DFT-HSE06 run on LaZnSiH [P4/nmm] finished: average volume per atom = 16.9 Å³ per atom